Simulation summary

individual Nb atom on a free-standing 1H-WS2 monolayer in which O occupies one S site of the upper S plane | rev-vdW-DF2 on r2SCAN+rVV10 geometries (remark: the same calculation in r2SCAN+rVV10 missed its lab check) | energy at the top of the pass-through barrier, relative to the atom far from the sheet 0.03 eV | relative energy of the pass-through transition state (zero: adatom on pristine sheet) 2.44 eV
single In adatom on suspended single-layer 1H-MoS2 containing one S vacancy in its upper face, at 2% biaxial tension | r2SCAN+rVV10 (remark: this method missed its lab check; the top is a crossing of two electronic states) | energy at the top of the pass-through barrier, relative to the atom far from the sheet 2.87 eV | energy at the through-sheet saddle point with respect to bulk indium 5.51 eV | relative energy of the pass-through transition state (zero: adatom on pristine sheet) 4.59 eV
single C atom on free-standing 1H-WS2 (monolayer), two S vacancies, one per face, at the shortest possible distance | RPBE-D3(0) on r2SCAN+rVV10 geometries (remark: r2SCAN+rVV10 missed the one such barrier measured; bonds of the sheet break open; partly strain, at r2SCAN+rVV10's lattice constant) | ΔE from the free atom to the saddle point for through-sheet diffusion -7.14 eV | ETS for crossing the sheet vs an adatom on the pristine sheet -5.24 eV
one rhenium atom on an unsupported 1T-phase PtS2 monolayer with one sulfur vacancy on the upper side | rev-vdW-DF2 on r2SCAN+rVV10 geometries (remark: the same calculation in r2SCAN+rVV10 missed its lab check; the saddle is unconfirmed) | energy at the top of the pass-through barrier, relative to the atom far from the sheet -1.11 eV
one Se atom on a suspended h-BN monolayer with a B-centred tetravacancy (the B and its three nearest neighbours removed) | r2SCAN+rVV10 (remark: r2SCAN+rVV10 missed the one such barrier measured; bonds of the sheet break open) | ΔE from the free atom to the saddle point for through-sheet diffusion -3.36 eV | ETS for crossing the sheet vs an adatom on the pristine sheet -2.92 eV
one Se atom on free-standing pristine monolayer 1H-MoS2 | rev-vdW-DF2 on r2SCAN+rVV10 geometries (remark: r2SCAN+rVV10 missed the one such barrier measured; bonds of the sheet break open; the guest pulls one of the sheet's atoms from its place; partly strain, at r2SCAN+rVV10's lattice constant) | ΔE from the free atom to the saddle point for through-sheet diffusion 4.96 eV
single P atom on free-standing 1H-WSe2 (monolayer), two Se vacancies, one per face, at the shortest possible distance | rev-vdW-DF2 on r2SCAN+rVV10 geometries (remark: r2SCAN+rVV10 missed the one such barrier measured; bonds of the sheet break open; partly strain, at r2SCAN+rVV10's lattice constant) | ΔE from the free atom to the saddle point for through-sheet diffusion -3.26 eV | ETS for crossing the sheet vs an adatom on the pristine sheet -2.68 eV
one Ca atom on free-standing pristine monolayer 1T-ZrS2 | RPBE on r2SCAN+rVV10 geometries (remark: the same calculation in r2SCAN+rVV10 missed its lab check; may not be converged) | energy at the top of the pass-through barrier, relative to the atom far from the sheet 0.85 eV
Au adatom on a free-standing 1H-MoSe2 monolayer with two neighbouring V_Se2 column vacancies, top and bottom Se missing in each | HSE06+rVV10 on r2SCAN+rVV10 geometries (remark: the same calculation in r2SCAN+rVV10 missed its lab check) | energy at the top of the pass-through barrier, relative to the atom far from the sheet -2.56 eV | relative energy of the pass-through transition state (zero: adatom on pristine sheet) -1.68 eV
one hafnium atom on an unsupported 1H-MoTe2 monolayer with a pair of tellurium vacancies stacked directly above one another in the two faces | RPBE on r2SCAN+rVV10 geometries (remark: the same calculation in r2SCAN+rVV10 missed its lab check; the saddle is unconfirmed) | energy at the top of the pass-through barrier, relative to the atom far from the sheet -4.41 eV | relative energy of the pass-through transition state (zero: adatom on pristine sheet) -3.12 eV